Simulation summary

rhombohedral Rb2ScGaBr6 [R-3] was studied in DFT-HSE06 (remark: without LO-TO splitting), where its highest-frequency Γ mode without LO–TO splitting equals 225 cm⁻¹. monoclinic Na2ZnSnSe3S [Cm] was studied in DFT-PBEsol, where its Hill shear modulus equals 5.76 GPa, its polycrystalline Young's modulus (Hill) equals 16.37 GPa, its frequency of the highest optical mode at Γ in the computed cell equals 313.6 cm⁻¹, its excess enthalpy over a mechanical mixture of I-42m Na2ZnSnS4 and I-42m Na2ZnSnSe4 equals 1.719 meV atom⁻¹, its Poisson's ratio ν_H in the Hill approximation equals 0.420 and its longitudinal wave velocity of the polycrystalline aggregate equals 3.319 km s⁻¹. Within DFT-r2SCAN, tetragonal Ba2AgCuTe2F2 [P-4m2] (at 1 GPa) is found to have a relative change in volume ΔV/V_0 of -1.990 %. Within DFT-PBEsol, monoclinic AlBiO3 [C2/m] is found to have a cell volume per atom of 12 Å³ per atom. Within DFT-HSE06, monoclinic Rh3Cu6InSn2 [C2/m] (+3% shear strain between [010] and [100]) is found to have a N(E) within ~0.4 eV of E_F of 0.323 states/eV per atom, a strain-induced change in total energy of 2.387 meV atom⁻¹ and a τ_shear of 1.758 GPa. tetragonal MoCuNi2 [I4/mmm] was studied in PET-OMat-S (machine-learned potential), where its Hill shear modulus equals 60.99 GPa, its polycrystalline Young's modulus (Hill) equals 166.4 GPa, its elastic modulus C11 equals 240.0 GPa, its elastic modulus C12 equals 170.1 GPa, its elastic modulus C13 equals 191.6 GPa and its elastic modulus C33 equals 255.3 GPa. Within DFT-r2SCAN, orthorhombic Al2PSb [Pmc21] is found to have a lattice parameter a of 4.099 Å, a b lattice parameter of 7.117 Å, a lattice parameter c of 6.754 Å, a density of 3.484 g/cm3, an average nearest-neighbour interatomic distance of 2.452 Å and a d_min(Al–first shell) of 2.379 Å. tetragonal Y2ZrO3 [I4/mmm] was studied in DFT-r2SCAN, where its cell volume per atom equals 13 Å³ per atom. Within DFT-HSE06, trigonal Ti6N [P-31m] (+1.5% biaxial strain in the (0001) plane, other dimensions held) (remark: without LO-TO splitting) is found to have a highest-frequency Γ mode without LO–TO splitting of 541 cm⁻¹. cubic MgZrIrIn [F-43m] (-1.5% uniaxial strain along [110]) was studied in DFT-PBEsol, where its cell volume per atom equals 18 Å³ per atom. Within HSEsol, orthorhombic LaRh2Pt3 [Cmmm] is found to have a N(E) within ~0.2 eV of E_F of 0.528 states/eV per atom. Within DD-RSH-CAM, rhombohedral KSr2O6I [R-3] (+1.5% biaxial strain in the (11-20) plane) (remark: doubtful: the cells may differ in a second way, such as a distortion that only some of them made, so their differences needn't come from the stated change) is found to have a theoretical smallest direct gap of 7.370 eV. MgAgZn2 [I-4m2] was studied in DFT-PBEsol, where its Debye temperature from elastic constants equals 226.3 K. orthorhombic As2Te5 [Fdd2] was studied in DFT-r2SCAN (remark: doubtful: it relaxed to a cell whose proportions differ from the given one's by over 8%), where its E_f equals 0.1 eV per atom. RhIn6 [P4/mmm] was studied in DFT-PBEsol, where its E_f equals -0.1 eV per atom. Within mBEEF, tetragonal Sr2IrH5 [I4mm] is found to have an effective mass of electrons of 0.85 m_0. Within DFT-r2SCAN, cubic MgCoSb [F-43m] is found to have a density of 6.292 g/cm3, an average nearest-neighbour interatomic distance of 2.600 Å, a lattice parameter a of 6.004 Å and a mean Co-site bond distance (CN = 8) of 2.600 Å. trigonal HfTaN [P3m1] was studied in DFT-r2SCAN, where its in-plane ρλ product equals 27.13 10⁻¹⁶ Ω m² and its ρ_0 × λ (∥ c) equals 19.86 10⁻¹⁶ Ω m². MoPd [Pmma] was studied in DFT (LDA), where its cell volume per atom equals 14 Å³ per atom. triclinic Ag2InGaSSe3 [P1] was studied in DFT-PBEsol, where its cell volume per atom equals 25 Å³ per atom. Within r2SCAN+rVV10, trigonal RbNiAsF6 [P3] (on the lattice of RbNiSbF6) (remark: doubtful: it relaxed to a cell whose proportions differ from the given one's by over 8%) is found to have a magnetization M of 0.2 Bohr magnetons per atom. Within SevenNet-0 (machine-learned potential), rhombohedral CaAl2SnO6 [R3] is found to have an elastic modulus C44 of 67.71 GPa, a Poisson's ratio ν_H in the Hill approximation of 0.285, a longitudinal wave velocity of the polycrystalline aggregate of 7.263 km s⁻¹, an aggregate shear-wave velocity V_S of 3.983 km s⁻¹ and a Debye temperature from elastic constants of 600.7 K. In the lab, LaGaO3 (Pnma) shows a static permittivity of 25 (orthorhombic, at 1 MHz). orthorhombic perovskite lanthanum gallate was studied in DFT-PBEsol, where its total (electronic + ionic) dielectric constant equals 27. Sn5GeSi4C2 [Cm] (+2% biaxial strain in the (001) plane) was studied in PET-MAD-S 1.6 (machine-learned potential), where its cell volume per atom equals 22 Å³ per atom. In the lab, unstrained Nb3Ge (A15, Pm-3n) shows a band gap of 0 eV (a metal, no gap). Within DFT-HSE06, A15 niobium-germanium (+3% uniaxial strain along [001], other dimensions held) is found to have a theoretical bandgap energy of 0.0 eV. orthorhombic ZnHOF [Pmn21] was studied in DFT-PBEsol, where its min. optical phonon freq. at Γ (imag. as negative) equals 96.57 cm⁻¹, its direction-averaged optical dielectric constant equals 3.089 and its isotropically averaged refractive index n(λ → ∞) equals 1.758. Within DFT (LDA), ScSb3S6 [R-3] is found to have an orientationally averaged effective hole mass (harmonic average) of 0.629 m_0. Pd [R-3m] was studied in DFT-r2SCAN, where its N(E) within ~0.2 eV of E_F equals 2.261 states/eV per atom, its average Fermi velocity equals 2.311 10⁵ m/s and its ΔE vs. FCC equals 29.56 meV atom⁻¹. Within PET-OMAD-S+D3(BJ) (machine-learned potential), tetragonal perovskite strontium hafnate (+3% biaxial strain in the (001) plane) is found to have a cell volume per atom of 14 Å³ per atom. tetragonal Hf2ZrInC [P4/mmm] was studied in DFT-r2SCAN (remark: without LO-TO splitting), where its highest-frequency Γ mode without LO–TO splitting equals 566 cm⁻¹. trigonal Y3PTe2 [P-3m1] was studied in DFT-r2SCAN, where its N(E) within ~0.2 eV of E_F equals 0.437 states/eV per atom, its free-carrier plasma energy averaged over all directions equals 3.737 eV, its ω_p (basal plane) equals 3.854 eV, its Drude ħω_p (c-axis component) equals 3.491 eV, its orientation-averaged ρλ product equals 21.57 10⁻¹⁶ Ω m² and its in-plane ρλ product equals 21.34 10⁻¹⁶ Ω m². Within rVV10, monoclinic Y2H2TeSe3 [Pm] is found to have a bulk modulus of 26 GPa.